Calculated properties

CdZnSSe (R3m), (11-20) surface, 8.2 Å film; HSE06@PBE; ionisation energy: 6.50 eV
(11-20) Na4TlCl4Br surface (R-3m), film 6.1 angstroms in thickness; GGA-PBEsol; ionisation energy: 5.44 eV
(10-10) wurtzite gallium arsenide surface, film 10.4 angstroms in thickness; HSE06@PBE; ionisation energy: 5.25 eV [lab value: GaAs (F-43m): ionisation energy = 5.5 eV (photoemission threshold)]
(11-20) PtSeTe surface (P3m1), film 3.9 angstroms in thickness; GGA-PBE; ionisation energy: 4.67 eV
(11-20) wurtzite cadmium telluride surface, film 7.0 angstroms in thickness; HSE06@PBE; ionisation energy: 5.93 eV [lab value: CdTe (phase not stated): ionisation energy = 5.78 eV (photothreshold)]
NaNO2 (Imm2), (010) surface, 10.8 Å film; LAK; ionisation energy: 6.68 eV
(001) silicon surface (C2/m), 7.9-Å-thick slab passivated with hydrogen; revPBE; ionisation energy: 4.95 eV
(0001) h-magnesium oxide surface, film 10.6 angstroms in thickness; GGA-PBEsol; ionisation energy: 5.59 eV [lab value: MgO (Fm-3m): ionisation energy = 9.1 eV (UPS)]